First-principles data

In2NAs (P1), neutral In vacancy (site 6 of 6), 24-atom cell by SOGGA11 (remark: doubtful: the moment doesn't fit the electron count, so bands are partly filled on this k-mesh) -> net magnetic moment of the simulation cell (spin only) 1.988 μ_B, highest spin moment of any atom 0.448 μ_B
BaGe7As6P6 (P-1) by PBEsol -> mixing energy relative to BaGe7P12 and BaGe7As12 in the R-3 structure 12.61 meV atom⁻¹
c-hafnium(IV) nitride, substitutional Ir on the Hf site (Ir(Hf)), 1 in 12 by PBEsol+SOC (remark: doubtful: the moment doesn't fit the electron count, so bands are partly filled on this k-mesh) -> net magnetic moment of the simulation cell (spin only) 0.851 μ_B, highest spin moment of any atom 0.345 μ_B, largest orbital moment magnitude on any atom 0.072 μ_B
Pt5S2Se6Te2 (Cm, #8), neutral Te vacancy defect (Vac(Te)) (site 1 of 2), 30-atom cell, from the pure elements by r²SCAN+D3(BJ) -> defect formation energy 1.88 eV